Computed values

compound, symmetry, functional, result
C₇H₈ClCuN₃O₂, P1̄, r2SCAN+rVV10, "electrons per atom (filled shells, Cu 3d) 9.3; band centre from the valence band top (filled shells, Cu 3d) -2.19 eV; electrons per atom (filled shells, C 2p) 2.5; band centre from the valence band top (filled shells, C 2p) -5.59 eV; electrons per atom (filled shells, O 2p) 4.7; band centre from the valence band top (filled shells, O 2p) -3.41 eV"
TiUI₆, C2/m, HSE06 hybrid DFT, calculated band gap 1.3 eV